{"formula": "YbNi2P2", "sg": "I4/mmm, no. 139", "case": "(100) surface plane, thickness t = 7.7 Å", "xc": "r2SCAN", "surface energy [J/m²]": 1.6}
{"formula": "tetragonal rutile SnO2", "case": "(101) surface plane, thickness t = 8.0 Å", "xc": "SevenNet-0+D3(BJ) (machine-learned potential)", "surface energy [J/m²]": 1.6}
{"formula": "Ba3Pd2Ga2", "sg": "Immm, no. 71", "case": "(100) surface plane, thickness t = 8.7 Å", "xc": "HSE06", "remark": "doubtful: it includes the strain energy of another functional's geometry", "surface energy [J/m²]": 0.6}
{"formula": "Pd5AgSn3", "sg": "P63/mcm, no. 193", "case": "(10-10) surface plane, thickness t = 13.7 Å", "xc": "r2SCAN+rVV10", "surface energy [J/m²]": 1.3}
{"formula": "TiMnIrZn", "sg": "F-43m, no. 216", "case": "(110) surface plane, thickness t = 8.5 Å", "xc": "LDA", "remark": "doubtful: it includes the strain energy of another functional's geometry", "surface energy [J/m²]": 2.2}
{"formula": "Ti3Cu2", "sg": "I4/mmm, no. 139", "case": "(110) surface plane, thickness t = 4.3 Å", "xc": "PET-MAD-S 1.6 (machine-learned potential)", "surface energy [J/m²]": 1.9}
{"formula": "BaCaZn", "sg": "I4mm, no. 107", "case": "(110) surface plane, thickness t = 13.6 Å", "xc": "PBEsol", "surface energy [J/m²]": 0.5}
{"formula": "K2CaSn2S4", "sg": "C2/m, no. 12", "case": "(010) surface plane, thickness t = 6.0 Å", "xc": "PBEsol", "surface energy [J/m²]": 0.4}
{"formula": "Ag5Al2", "sg": "I4/mmm, no. 139", "case": "(110) surface plane, thickness t = 6.5 Å", "xc": "PBEsol", "surface energy [J/m²]": 1.1}
{"formula": "L12-ordered AgCu3", "case": "(111) surface plane, thickness t = 4.3 Å", "xc": "WC", "remark": "doubtful: it includes the strain energy of another functional's geometry", "surface energy [J/m²]": 1.4}
{"formula": "VMnFeGa", "sg": "F-43m, no. 216", "case": "(110) surface plane, thickness t = 8.0 Å", "xc": "PBEsol", "remark": "doubtful", "surface energy [J/m²]": 2.5}
{"formula": "Ti6RuCu5", "sg": "Cmm2, no. 35", "case": "(010) surface plane, thickness t = 19.6 Å", "xc": "PET-MAD-S 1.6 (machine-learned potential)", "surface energy [J/m²]": 1.9}
{"formula": "RhAsP", "sg": "P21, no. 4", "case": "(100) surface plane, thickness t = 16.2 Å", "xc": "PBEsol", "surface energy [J/m²]": 1.2}
{"formula": "NaO3", "sg": "Imm2, no. 44", "case": "(010) surface plane, thickness t = 8.1 Å", "xc": "HSE03", "remark": "doubtful: it includes the strain energy of another functional's geometry", "surface energy [J/m²]": 0.5}
{"formula": "RbGaSbH", "sg": "P3m1", "case": "(11-20) surface, 10.9 Å film", "xc": "LDA", "remark": "doubtful: it includes the strain energy of another functional's geometry", "surface energy [J/m²]": 0.5}
{"formula": "HfGaAl", "sg": "P4/nmm, no. 129", "case": "(001) surface plane, thickness t = 14.0 Å", "xc": "r2SCAN", "surface energy [J/m²]": 1.7}
{"formula": "Ba3Sc2Bi4", "sg": "C2/m, no. 12", "case": "(110) surface plane, thickness t = 13.8 Å", "xc": "r2SCAN", "surface energy [J/m²]": 0.5}
{"formula": "CoNi4", "sg": "R-3m, no. 166", "case": "(10-11) surface plane, thickness t = 6.3 Å", "xc": "MEAM (force field)", "surface energy [J/m²]": 2.0}
{"formula": "Pd5CuGa6", "sg": "Cmmm, no. 65", "case": "(010) surface plane, thickness t = 19.5 Å", "xc": "r2SCAN", "surface energy [J/m²]": 0.9}
{"formula": "Pt5Ag", "sg": "P4/mmm, no. 123", "case": "(110) surface plane, thickness t = 9.8 Å", "xc": "HSE06", "remark": "doubtful: it includes the strain energy of another functional's geometry", "surface energy [J/m²]": 1.8}
{"formula": "Ag4SnSb", "sg": "P4/mmm, no. 123", "case": "(110) surface plane, thickness t = 10.5 Å", "xc": "PET-OMAD-S (machine-learned potential)", "surface energy [J/m²]": 0.5}
{"formula": "Ni5As", "sg": "C2/m, no. 12", "case": "(110) surface plane, thickness t = 8.1 Å", "xc": "LDA (VWN)", "remark": "doubtful: it includes the strain energy of another functional's geometry", "surface energy [J/m²]": 2.0}
{"formula": "AgZnGaTe3", "sg": "Cm, no. 8", "case": "(010) surface plane, thickness t = 10.8 Å", "xc": "r2SCAN", "surface energy [J/m²]": 0.3}
{"formula": "WCo2Ni", "sg": "I4/mmm, no. 139", "case": "(100) surface plane, thickness t = 7.2 Å", "xc": "PBEsol", "surface energy [J/m²]": 3.4}